Simulation summary

- Ga3PO7 (R3m): HSE calculated smallest direct gap 5.377 eV
- PZT 50/50 (Pb2ZrTiO6) (Imm2): B3LYP calculated band gap 4.14 eV
- NaYGe2O6 (P4/mmm): HSE06@PBE calculated band gap 2.71 eV
- SrGeTeS6 (P312): r²SCAN lattice constant a 6.273 Å, lattice constant c 6.586 Å, density 3.553 g/cm³, mean distance to the nearest neighbour 2.464 Å
- BAl3Sb4 (P-4m2): PET-MAD-S 1.6 (machine-learned potential) elastic constant C44 45.27 GPa
- Pb2Si4As3P3, 2D sheet: GGA-PBE (remark: doubtful) electron affinity 4.41 eV
- rutile titanium dioxide: Buckingham (force field) energy relative to the P42/nmc structure -165.6 meV/atom
- Cr2Nb2C3Si (P3m1): DFT-LDA net magnetic moment 0.13 μB/atom
- Li4GeCO6 (C2), at 8 GPa: GGA-PBEsol volume 8.8 Å³/atom
- LiGaSSe (P3m1), under biaxial strain of -2% in the (0001) plane: PBE+D3(BJ) density of states within about 0.2 eV of the Fermi level 0.211 states/eV per atom, energy relative to the unstrained cell 4.506 meV/atom, mean in-plane stress, positive in tension -1.599 GPa
- alpha-Ga2O3 (R-3c): GFN1-xTB (tight binding) lowest optical phonon at the zone centre (negative if imaginary) 77.92 cm⁻¹
- Si3GeN4SeO (P1), +1.5% (100) biaxial strain, out-of-plane dimension fixed: r²SCAN (remark: doubtful) hole mass (harmonic mean over directions) 3.511 m_e
- SiMo4Ge7 (Pm), under biaxial strain of +1.5% in the (001) plane: r²SCAN density of states within about 0.4 eV of the Fermi level 0.137 states/eV per atom, energy relative to the unstrained cell 7.332 meV/atom, mean in-plane stress, positive in tension 5.104 GPa
- Pb2SSe (R-3m), under biaxial strain of +1.5% in the (0001) plane: GGA-PBE lowest optical phonon at the zone centre (negative if imaginary) 32.38 cm⁻¹
- NbMoS3Se (P3m1), at 6 GPa: DFT-LDA density of states within about 0.2 eV of the Fermi level 0.420 states/eV per atom
- Ge2SeTe (Cm), +1.5% uniaxial strain parallel to [010]: r²SCAN lattice constant a 13.52 Å, lattice constant b 4.121 Å, lattice constant c 11.97 Å, density 5.594 g/cm³, mean distance to the nearest neighbour 2.664 Å, shortest distance from Te to its first shell of neighbours 2.781 Å